DFT results

V_O in a-In-Al-O (In:Al = 2:1), n = 10 electron-trap sites, EF = E_CBM by DD-PBE0 (remark: a learned potential made the glass; not checked against measurements) => percentage of sites with q = 0 as the lowest-energy charge state 70 %, percentage of sites with q = +2 as the lowest-energy charge state 30 %